Computed values

1. Ru3CoAl4 [I4/mmm, No. 139], (100)-oriented surface, 6.2 Å thick layer: r²SCAN+rVV10 E_surf 2.6 J m⁻²
2. Mg2PbS3 [P-3m1, No. 164], (11-20)-oriented surface, 9.5 Å thick layer: WC (remark: doubtful: it includes the strain energy of another functional's geometry) E_surf 0.9 J m⁻²
3. BaRuRhP2 [I-4m2, No. 119], (100)-oriented surface, 7.9 Å thick layer: DFT (r2SCAN) E_surf 1.4 J m⁻²
4. Rh3CuGa4 [I4/mmm, No. 139], (100)-oriented surface, 10.1 Å thick layer: MACE-MPA-0 (machine-learned potential) E_surf 0.9 J m⁻²
5. YPt2In [P21/m, No. 11], (010)-oriented surface, 10.9 Å thick layer: r²SCAN+SOC (remark: doubtful: it includes the strain energy of another functional's geometry) E_surf 1.5 J m⁻²
6. AuAg2 [Immm, No. 71], (100)-oriented surface, 10.0 Å thick layer: MS0 (remark: doubtful: it includes the strain energy of another functional's geometry) E_surf 1.1 J m⁻²
7. Fe2PdNi [I4/mmm, No. 139], (100)-oriented surface, 7.2 Å thick layer: MACE-MPA-0 (machine-learned potential) E_surf 2.0 J m⁻²
8. Co4GaSe8 [F-43m, No. 216], (001)-oriented surface, 15.0 Å thick layer: HSEsol (remark: doubtful: it includes the strain energy of another functional's geometry) E_surf 0.4 J m⁻²